Computed values

With PBEsol, we obtain for a Te substitutional on As (TeAs) in tetragonal AgAsIn2S2 (I-4m2, No. 119) (1 of 5 replaced) a substitution energy E_sub of 0.48 eV.